Crystal & Case & Functional & Remark & a$_{iso}$(²⁷Al) [MHz] & Axial part b of the aluminum-27 hyperfine interaction (A∥ = A$_{iso}$ + 2b) [MHz] \\
\hline
sapphire (alumina) & hafnium–zinc complex (Hf$_{\mathrm{Al}}$–Zn$_{\mathrm{Al}}$), charge -1, spin 1/2, about C1 symmetry, nucleus: Al with 6 O at 1.78 to 2.01 Å, 3.63 Å from the atom with the most spin & DD-PBE0 on HSE06 geometries & the isotropic part lacks core polarization & 30.3 & 1.31 \\
w-aluminum nitride & germanium–zinc complex (Ge$_{\mathrm{Al}}$–Zn$_{\mathrm{Al}}$), charge +1, spin 1/2, about C1 symmetry, nucleus: Al with 4 N at 1.87 to 1.90 Å, 1.9 Å from the atom with the most spin, the lower in isotropic coupling's size of 2 such & r2SCAN on HSE06 geometries & the isotropic part lacks core polarization & -21.0 & 0.63 \\